Compound	Symmetry	Case	Functional	Remark	Result
monoclinic HfO$_{2}$	-	substitutional Cd on the Hf site	r²SCAN with HSE06 band edges + a polaron self-interaction correction	a charge may not be stable	0–0 transition energy for electron capture starting from charge state -1 4.38 eV; relaxation energy for electron capture in charge state -1 0.98 eV; mean phonon energy E$_{ph}$ for capture of an electron by the -1 charge state 50 meV; lower bound on the HR factor for electron capture at charge -1 19.6; configuration-coordinate crossing-point barrier for electron capture by the -1 charge state 2.95 eV; emission FWHM at room temperature for electron capture in charge state -1 0.60 eV
a-In–Ga–Zn–O with cation ratio In:Ga:Zn = 5:1:6	-	O atom (bonded to 2 In and 2 Zn; 3.45 Å from the defect) at interstitial H (charge +1; as a hydroxyl; nearest metals In at 2.5 Å, In at 2.7 Å, In at 2.7 Å, Zn at 2.8 Å and Zn at 3.0 Å)	HSE06 on r²SCAN geometries	such values missed their lab check; a learned potential made the glass	¹⁷O quadrupole coupling constant (C_Q) 1.96 MHz
underdense amorphous InGaZnO$_{4}$ of density 5.24 g/cm³	-	In atom (with a share of the trapped electrons; neighbours O at 2.13, 2.29 and 2.50 Å; nearest metal Zn at 3.02 Å; 3.78 Å from the defect) at interstitial H (charge -1; as a hydroxyl; nearest metals Zn at 2.5 Å, In at 2.7 Å, In at 2.9 Å, Zn at 3.0 Å and In at 3.4 Å)	DFT-r2SCAN	a learned potential made the glass; the structure isn't a minimum in HSE06; it may ionize in a larger cell; metals trap two of the electrons, and in HSE06 such forms are almost never as stable as charge +1	additional s electron count in the atom's sphere compared with its defect-free value 0.27
gaseous La(iPrCp)⁺	-	doublet, rearranged, cation of: (isopropylcyclopentadienyl)lanthanum	ωB97X-D3(BJ)	-	Hirshfeld charge of the lanthanum atom 0.83 e; unpaired spin population on lanthanum from Hirshfeld analysis 0.86
diamond cubic Si	Fd-3m	Au on Si's site next to B on Si's site, charge +1, C3v symmetry, local vibrational mode: the only one, 2-fold degenerate	PBEsol at r²SCAN's lattice	-	harmonic vibrational frequency (64-site supercell, single k-point) 626 cm⁻¹
Ru grown on Ru(0001) by thermal ALD from alternating Ru(C$_{6}$H$_{6}$)(chd) and O$_{2}$ pulses	-	doses: 10 Pa for 2 s then 100 Pa for 10 s, with 5 s purges, chd: 1,3-cyclohexadiene	a mean-field microkinetic model on rev-vdW-DF2 (worse than guessing on published processes)	this model missed its lab check; depends on steps whose barriers are unknown; the model has no sink for the precursor's carbon, so any that stays limits growth; no growth of Ru, with solid RuO2 favoured; that may be false, as this functional puts deposition too far uphill	net Ru GPC at 100 °C 0.00 atoms/nm²; net Ru GPC at 200 °C 0.00 atoms/nm²
Mo (110), bare	-	reaction MoO2(acac)2 → C10H13MoO6* + H* (by C-H scission; MoO2(acac)2 = bis(acetylacetonato)dioxomolybdenum) at a full inhibitor layer of butanethiol (bound by BuSH → C4H9S* + ½ H2; 5.9 per nm²), A = 1.54 nm² per cell	rev-vdW-DF2//r²SCAN+rVV10	not checked against measurements; from a constrained structure, not a true saddle; the inhibitors move aside, over an unknown barrier	transition-state energy relative to the separated reactants 4.48 eV; barrier height measured from the adsorbed state 5.16 eV; TS energy on the inhibited surface relative to that on the uninhibited surface, each at its best site 10.31 eV
SiClN(CH$_{3}$)$_{2}$ adsorbed on Si-terminated PtSi(011) (axes b < a < c)	-	-	r²SCAN+rVV10//rev-vdW-DF2	the same calculation in rev-vdW-DF2 missed its lab check	formation energy relative to CH$_{4}$(g), NH$_{3}$(g), SiH$_{4}$(g), HCl(g) and H$_{2}$(g) -0.83 eV
β-N$_{4}$Si$_{3}$	-	defect pair of substitutional B on the Si site and H in an interstitial position, charge -1, spin 1/2, about C1 symmetry, nucleus: N with 1 B at 1.62 Å and 2 Si at 1.73 Å, 2.35 Å from the atom with the most spin	DD-PBE0 on HSE06 geometries	this charge is never the stable one	¹⁴N isotropic hyperfine coupling constant 6.85 MHz; ¹⁴N anisotropic hyperfine constant b (A∥ = a + 2b) 4.02 MHz; C$_{Q}$(¹⁴N) -2.42 MHz; N↑ − N↓ in the atom's Voronoi cell 0.066 electrons
α-Al$_{2}$O$_{3}$	R-3c	substitutional P on the O site, net magnetization 1 μB (q = +2), 0 μB (q = +1), metastable geometry for q = +1	DFT-r2SCAN	one charge is never the lowest (negative U); such values missed their lab check	energy released on relaxing charge state +2 from the equilibrium geometry of charge state +1 to its own 1.32 eV; Huang–Rhys factor S for relaxation in charge state +2 from the geometry of charge state +1 26; effective vibrational quantum ħΩ at charge +2 along the generalized coordinate Q between charge states +2 and +1 41 meV; energy released on relaxing charge state +1 from the equilibrium geometry of charge state +2 to its own 1.51 eV; Huang–Rhys factor S for relaxation in charge state +1 from the geometry of charge state +2 30; effective vibrational quantum ħΩ at charge +1 along the generalized coordinate Q between charge states +2 and +1 42 meV
H-decorated O vacancy near the interface of amorphous SiO$_{2}$ on amorphous InGaZnO$_{4}$	-	d$_{int}$ = 0.7 Å (in a-InGaZnO$_{4}$, from interface #2)	DFT-r2SCAN	one site in one model; the passivant doesn't stay bonded at the defect; its depth differs with its charge; this method missed its lab check	d(O-H), q = +3 0.977 angstrom; harmonic O–H stretching wavenumber in charge state +3 3492 cm⁻¹; anharmonic ν(O-H), q = +3 3246 cm⁻¹; harmonic O-D stretch wavenumber at charge state +3 2542 cm⁻¹; anharmonic fundamental O–²H stretch wavenumber, charge state +3 2412 cm⁻¹
bare Cu(111)	-	Br atom (bonded to Zr, and to 2 Cu of the surface; one of 2 alike) of intact adsorbed ZrBr4, coverage 1.14 per nm²	r²SCAN+rVV10	-	length of the Br–Zr bond 2.66 angstrom; Br–Cu bond length to the surface 2.79 angstrom; z − z(top heavy atom of the adsorbate-free surface) 2.5 angstrom
process e⁻ + WF$_{5}$(OH) → WF$_{5}$⁻ + OH (DEA, gas phase)	-	-	PBE0-D3(BJ)//ωB97X-D3(BJ)	not checked against measurements	0 K thermochemical threshold energy 1.81 eV
C2 adsorbed on Mo/N-terminated β-Mo2N(001)	-	-	RPBE//rev-vdW-DF2	the same calculation in rev-vdW-DF2 missed its lab check	ΔE$_{f}$ [CH$_{4}$(g)/H$_{2}$(g) reference] 3.37 eV
Si0.5Ge0.5(100), with OH on each dimer's Si and H on its Ge, on alternate sides of the row, after replacing 3.3 OH per nm² by Cl	-	removal of one surface atom as SiCl(g), surface area of 1.23 nm² per cell	HSE06//r²SCAN+rVV10	not checked against measurements; an upper bound; one random arrangement of the alloy	E$_{removal}$ (easiest site found, any ligands from the surface) 5.53 eV
nickel–niobium neutral-atom pair in isolation	-	lowest state found, E(AB) − E(A) − E(B)	scalar-relativistic LDA	not checked against measurements	interatomic potential at 0.6 Å 997.8 eV; interatomic potential at 0.7 Å 534.8 eV; interatomic potential at 0.8 Å 297.5 eV; interatomic potential at 0.9 Å 172.2 eV; interatomic potential at 1 Å 101.6 eV; interatomic potential at 1.1 Å 59.61 eV
short-circuited TiN(111)/wz-Al$_{0.67}$Sc$_{0.33}$N(0001)/TiN(111) heterostructure with each electrode terminated by its Ti plane	-	8 cation planes thick, ordered alloy with zigzag chains of the rarer cation, rock-salt TiN strained to fit the film, abrupt single-domain model, with 2/3 N added for each outermost cation at its top interface, polarized away from the top interface	r²SCAN+rVV10	not checked against measurements	bulk value of the average out-of-plane cation–anion polar shift 0.50 angstrom
tetragonal HfO$_{2}$ (P42/nmc) with Ce on 6.25% of cation sites in a layer-by-layer filling of adjacent cation planes normal to the polar phase's b axis	-	fully relaxed Hf$_{30}$Ce$_{2}$O$_{64}$ supercell	r²SCAN+rVV10	this method missed its lab check	E − E_Pca2_1 69.5 meV per formula unit
amorphous In-Zn oxide (In:Zn = 5:1)	-	O atom (bonded to 4 In; 3.27 Å from the defect) at interstitial H (charge -1; as a hydroxyl; nearest metals In at 2.7 Å, In at 2.8 Å, In at 2.8 Å, In at 2.8 Å and In at 2.9 Å)	DFT-r2SCAN	such values missed their lab check; a learned potential made the glass; metals trap two of the electrons, and in HSE06 such forms are almost never as stable as charge +1; includes a lasting rearrangement of the glass	¹⁷O quadrupole coupling constant (C_Q) 2.06 MHz; quadrupolar asymmetry parameter η$_{Q}$ 0.68
methylated amorphous SiO$_{2}$ with 2.8 × 10¹⁴ Si-CH$_{3}$/cm² and 1.4 × 10¹⁴ OH/cm² (SiOCH model)	-	reaction O-H* + MoO2Br2 → O-MoO2Br* + HBr, A = 1.45 nm² per cell	rev-vdW-DF2//r²SCAN+rVV10	r2SCAN+rVV10 missed its lab check on barriers; one patch of a glass that a learned potential made; the slab may have a lower form	barrier height measured from the adsorbed state 0.89 eV; transition-state energy relative to the separated reactants 0.27 eV
Ru5 cluster on Ir(111)	-	lowest-energy structure found, unreacted with the surface	DFT-PBEsol	the same calculation in r2SCAN+rVV10 missed its lab check	−E$_{form}$ per atom of the adsorbed cluster, relative to isolated adatoms (positive = stable) 0.82 eV; energy to remove one atom from the cluster as an isolated adatom 1.08 eV; excess energy per atom relative to the bulk metal 1.27 eV; mean adsorption energy per atom relative to free atoms (positive = exothermic) 6.50 eV; E$_{frag}$ (3 + 2 atoms, fragments adsorbed) 1.39 eV
a-In–Ga–Zn–O with cation ratio In:Ga:Zn = 4:1:1	-	O atom (bonded to 2 In and 2 Ga; to 1 In, 2 Ga and 1 Zn without the defect; 2.62 Å from the defect) at interstitial H (charge -1; as H on metal; nearest metals Zn at 1.7 Å, Ga at 1.7 Å, Zn at 2.3 Å, Zn at 2.7 Å and Ga at 3.1 Å)	HSE06 on r²SCAN geometries	such values missed their lab check; a learned potential made the glass; usually not the lowest form at this charge	¹⁷O quadrupole coupling constant (C_Q) 3.15 MHz
NH$_{2}$/H-terminated AlN(10-10) (one NH$_{2}$ on each surface Al, one H on each surface N)	-	band of the N-H stretch of weakly hydrogen-bonded NH bonded to three Al (one mode per cell) at the reacting site before the step N-H* + Hf(NEtMe)4 → N-Hf(NEtMe)3* + HNEtMe, in-plane cell area of 0.9 nm²	DFT-PBEsol	-	ν̃_harm 3140 cm⁻¹
shorted SrVO$_{3}$(001)/PbZr$_{0.5}$Ti$_{0.5}$O$_{3}$(001)/SrVO$_{3}$(001) MFM stack (tetragonal P4mm ferroelectric, VO$_{2}$ electrode termination)	-	17 cation planes thick, ending in PbO, ordered alloy, cubic perovskite SrVO3 strained to fit the film, abrupt single-domain model	PBEsol on r²SCAN+rVV10 geometries	the same calculation in r2SCAN+rVV10 missed its lab check; sensitive to spin; a band edge is near the Fermi level in r2SCAN+rVV10, so carriers may spill into the film; includes any change in the interface's bonding	change in electron Schottky barrier height on polarization reversal (P away from minus toward the electrode) 1.08 eV
H_O substitutional defect in the TiN(001)/m-HfO$_{2}$(010)/TiN(001) heterostructure with 7.5 O/nm² in excess	-	2.0 Å from the outermost atomic plane of the electrode at interface 1, coordinated by 1 Hf and 1 Ti, 9.4×10¹³ cm⁻²	DFT-HSE06	one site in one model; the defect moves or rebonds away from this site	Bader charge transfer from defect to electrode, in electrons gained by the electrode 1.63; atoms-in-molecules (AIM) net charge on the hydrogen atom 0.65 e
a bilayer of MoSSe (S-Mo-Se from the bottom) on MoSSe (Se-Mo-S from the bottom) midway between AbA BaB and AbA CbC stacking	-	sites lettered from the bottom, anions in capitals	r²SCAN+rVV10	not checked against measurements	total energy relative to the AbA BaB configuration 17.83 meV per unit cell; d$_{int}$ (distance between the layers' facing atomic planes) 3.192 angstrom
palladium–bismuth neutral-atom pair in isolation	-	lowest-lying state found, unrestricted orbitals	scalar-relativistic r²SCAN	-	net number of unpaired electrons at 0.4 Å 1; net number of unpaired electrons at 0.45 Å 1; net number of unpaired electrons at 0.5 Å 1; net number of unpaired electrons at 0.7 Å 1; net number of unpaired electrons at 0.8 Å 1; net number of unpaired electrons at 0.9 Å 1
one F atom replacing one O atom in amorphous In-Ga oxide (In:Ga atomic ratio 1:5)	-	at the oxygen position bound to gallium at 1.91, 2.06 and 2.07 Å and to indium at 2.33 Å before defect formation	HSE06 (relaxed in HSE06)	a learned potential made the glass; not checked against measurements; one site in one model	(+/-) thermodynamic transition level below the conduction band edge -0.63 eV
hydroxylated β-Ga$_{2}$O$_{3}$(010) (5.8 terminal + 5.8 bridging OH per nm²) with adsorbed ZnCl$_{2}$	-	intact molecule, surface coverage 0.73 nm^-2	ωB97M-V//r²SCAN+rVV10	not checked against measurements; partly dissociated, with a bond stretched by over 18%	E$_{ad}$ (negative values indicate attraction to the surface) -1.94 eV
2% biaxially tensile-strained free-standing ML 2H-MoS$_{2}$ containing one S_Mo defect	-	-	DFT-HSE06	such sites, shapes and spins missed their lab check	overall spin moment when the charge is +1 1 μ_B; overall spin moment when the charge is 0 0.0 μ_B; overall spin moment when the charge is -1 1 μ_B
surface reaction C$_{2}$H$_{2}$(ads) + O(ads) → CHC(ads) + OH(ads) on Co(0001)	-	-	rev-vdW-DF2	-	length of the breaking C-H bond in the transition state 1.42 angstrom; forming H-O bond distance at the TS 1.28 angstrom; ν$_{imag}$ of the transition state (magnitude, slab frozen) 1629 cm⁻¹; net QTAIM charge on the adsorbate in the transition state -1.47 e; ZPVE correction to the forward barrier height -0.15 eV
Si2N2O	Cmc21	B on Si's site, charge +1, spin 1, about C1 symmetry, nucleus: O with 2 Si at 1.61 to 1.65 Å, 2.68 Å from the atom with the most spin	r²SCAN on HSE06 geometries	in a test radical the isotropic part was over 25% off the all-electron value	¹⁷O hyperfine coupling (A$_{xx}$ + A$_{yy}$ + A$_{zz}$)/3 -6.46 MHz; ¹⁷O axial hyperfine parameter b with A∥ = a + 2b -2.63 MHz